DFT results

[r2SCAN] orthorhombic NiZrSi (210) surface (space group Pnma), nonmagnetic calculation: surface energy σ = 2.1 J/m^2
[r²SCAN+rVV10] rhombohedral S (sulfur) (space group R-3), (41-50) surface plane: surface energy σ = 0.2 J/m^2
[r²SCAN+rVV10] Zn4P2S (space group P43212), (102) surface: surface energy σ = 0.8 J/m^2
[r2SCAN] Mo3Mn (space group P4/mmm), (111) surface: surface energy σ = 2.8 J/m^2
[r2SCAN] tetragonal Os3Zr5C (111) surface (space group P4/mmm): surface energy σ = 2.2 J/m^2
[r2SCAN] TaMn2Fe6 (space group R-3), (01-12) surface: surface energy σ = 2.3 J/m^2
[PBEsol] cubic InNiPd2 (211) surface (space group Fm-3m), nonmagnetic calculation: surface energy σ = 1.6 J/m^2
[r2SCAN] ReB2-type manganese diboride (10-11) surface: surface energy σ = 2.8 J/m^2
[PBEsol] Cu3Sn (space group Pmma), (100) surface: surface energy σ = 1.0 J/m^2
[r2SCAN] cubic Be3Ba4Si20 (210) surface (space group Pm-3n): surface energy σ = 1.0 J/m^2
[r2SCAN] monoclinic Ga7Ni12GeAs4 (230) surface (space group Pm), nonmagnetic calculation: surface energy σ = 1.5 J/m^2
[r2SCAN] orthorhombic Ga2Ru3MnMoTi (111) surface (space group Cmme): surface energy σ = 2.2 J/m^2
[r2SCAN] Mn2BeSi3 (space group P4mm), (110) surface, no spin: surface energy σ = 2.2 J/m^2
[r2SCAN] cubic RaGeF6 (551) surface (space group F-43m): surface energy σ = 0.3 J/m^2
[r2SCAN] rhombohedral NiTiGe (10-17) surface (space group R3m), nonmagnetic calculation: surface energy σ = 2.3 J/m^2
[r2SCAN] cubic Pa3C4 (211) surface (space group I-43d): surface energy σ = 0.8 J/m^2